First-principles data

orthorhombic strontium zirconate (Cmcm) was studied in DFT (r2SCAN) (remark: doubtful: it includes the strain energy of another functional's geometry), where its energy relative to the Pnma structure equals 6.48 meV/atom.